DFT results

We ran PBE on AuCuSn2 in R-3, rhombohedral (+2% biaxial strain in the (0001) plane) and found that its calculated bandgap is 0.0 eV.